Formula & Symmetry & System & Method & Remark & Result \\
\hline
InGaZnO4 & P2/m & Ag on Ga's site, Ga and Zn ordered in rows, charge +1, spin 1/2, about Cs symmetry, nucleus: Ag with 5 O at 1.97 to 2.25 Å, part of the defect, 2.25 Å from the atom with the most spin & PBEsol on HSE06 geometries & - & net spin on the atom (in its Voronoi cell) 0.134 electrons \\
4H-SiC & P63mc & As on Si's site next to Mg on Si's site, 4H polytype, charge +1, Cs symmetry & r²SCAN & - & mean distance from Mg to 4 C neighbours (for the defect's Mg) 2.097 Å; net spin moment 2 μB \\
N in place of one Al atom 2.4 Å below the Al(111) surface & - & N relaxes off the site & RPBE on rescaled rev-vdW-DF2 geometries & the same calculation in rev-vdW-DF2 missed its lab check on pure metals; metastable, as a structure with a displaced host atom lies lower & substitution energy (N taken from gaseous NH3 minus 3/2 H2, Al returned to solid Al) 1.44 eV; segregation energy (from the like site 4.7 Å deep, negative if this site is favored) 0.01 eV \\
gaseous Ta(SiMe3)Cl4 & - & name: tetrachloro(trimethylsilyl)tantalum & binary-encounter-Bethe (BEB) theory on Hartree-Fock orbitals with an ωB97M-V threshold & not checked against measurements; Hartree-Fock's electronic state may differ from DFT's & total electron-impact ionization cross section at 10 eV 0.185 Å²; total electron-impact ionization cross section at 12 eV 0.557 Å²; total electron-impact ionization cross section at 15 eV 2.80 Å²; total electron-impact ionization cross section at 20 eV 9.56 Å²; total electron-impact ionization cross section at 30 eV 18.7 Å²; total electron-impact ionization cross section at 50 eV 26.0 Å² \\